DFT results

Compound	Space group	Case	Theory	Remark	Result
β-CK2O3	C2/c	K self-interstitial	r²SCAN with HSE06 band edges	further charges may be stable	donor ionization energy (0/+) 0.86 eV
Al4CO4	Cmc21	Al on the C site	r²SCAN with HSE06 band edges	further charges may be stable	(−/+) CTL above the VBM 3.51 eV; (−/+) CTL below the CBM 1.67 eV
AuLaPd2	Pmma	-	DFT (r2SCAN)	-	magnitude of e²qQ/h at the Au site 189 MHz; Au NQR frequency ν_NQR (highest line) 94.5 MHz
Ba2LaO6Sb	R-3	Gd at the La position, growth conditions most conducive to defect formation	r²SCAN with HSE06 band edges	further charges may be stable	formation energy in the 0 charge state with the Fermi level at the valence band maximum 0.16 eV
CuNa2P	Cmcm	-	HSE06+SOC	-	σa/τ (undoped, 600 K) 6.7e-06 ×10¹⁸ per Ω m s; σa/τ (undoped, 900 K) 0.00089 ×10¹⁸ per Ω m s; ratio of b-axis electrical conductivity to relaxation time at 600 K without doping 6.1e-06 ×10¹⁸ per Ω m s; ratio of b-axis electrical conductivity to relaxation time at 900 K without doping 0.00095 ×10¹⁸ per Ω m s; c-axis electrical conductivity per relaxation time σ/τ of the undoped material at 600 K 2.8e-05 ×10¹⁸ per Ω m s; c-axis electrical conductivity per relaxation time σ/τ of the undoped material at 900 K 0.0040 ×10¹⁸ per Ω m s
Ag2AuF8Tl	P-1	197Au nuclear gamma resonance (NGR) spectrum	DFT (r2SCAN)	-	Au quadrupole splitting -1.25 mm/s; electric field gradient (EFG) Vzz at gold nuclei -11.7 ×10²¹ V/m²; (Vxx − Vyy)/Vzz at the Au site 0.26
SrBiTeO6	P-31c	-	hybrid DFT (HSE06)	-	calculated direct gap Eg^dir 1.16 eV; calculated energy gap including spin-orbit interaction 0.97 eV
CoNiO6Y2	P21/c	-	DFT (r2SCAN)	-	Curie temp. 234 K; magnetic ordering temperature in the mean-field approximation 318 K; Weiss constant θ 311 K; magnon bandwidth 208 meV; spin wave stiffness D 280 meV Å²; micromagnetic exchange stiffness 3.2 pJ/m
LiNi2O6Te	R3	-	hybrid DFT (HSE06)	-	calculated direct gap Eg^dir 2.18 eV
BiO6Re2	C2/c	p-type carriers	HSE06+SOC	-	300 K Seebeck coefficient when doped to 1e+18 carriers per cubic centimeter -13 uV/K; 300 K Seebeck coefficient when doped to 1e+19 carriers per cubic centimeter -13 uV/K; 300 K Seebeck coefficient when doped to 1e+20 carriers per cubic centimeter -13 uV/K
Ca2IrLa2	P4/mmm	-	DFT (r2SCAN)	-	electric field gradient (EFG) Vzz at lanthanum nuclei -5.47 ×10²¹ V/m²; (Vxx − Vyy)/Vzz at the La site 0.68; magnitude of e²qQ/h at the La site 27.3 MHz; La NQR frequency ν_NQR (highest line) 5.55 MHz; electric field gradient (EFG) Vzz at iridium nuclei -36.6 ×10²¹ V/m²; (Vxx − Vyy)/Vzz at the Ir site 0.00
Cl2NpRb2S2	I4/mmm	237Np nuclear gamma resonance (NGR) spectrum	r²SCAN+rVV10	-	δ(Np) relative to NpAl2 -4 mm/s
AgCr2Te4	Fd-3m	neutral Cr vacancy, Cr-rich	r²SCAN+rVV10	ends as Ag on Cr's site, 4.7 Å from a vacancy of Ag	formation energy 2.39 eV
Mg5SeTe4	P3m1	free carriers (electrons)	HSE06+SOC	-	300 K Seebeck coefficient when doped to 1e+18 carriers per cubic centimeter -336 uV/K; 300 K Seebeck coefficient when doped to 1e+19 carriers per cubic centimeter -144 uV/K; 300 K Seebeck coefficient when doped to 1e+20 carriers per cubic centimeter -20 uV/K
La2IrCuSn4	Amm2	-	DFT (r2SCAN)	-	electric field gradient (EFG) Vzz at iridium nuclei -2.56 ×10²¹ V/m²; (Vxx − Vyy)/Vzz at the Ir site 0.09; magnitude of e²qQ/h at the Ir site 50.4 MHz; Ir NQR frequency ν_NQR (highest line) 25.3 MHz; (Vxx − Vyy)/Vzz at the Cu site 0.48
Cu2Au2Se7	P-1	-	r²SCAN+rVV10	-	magnitude of e²qQ/h at the Au site 303 MHz; Au NQR frequency ν_NQR (highest line) 153 MHz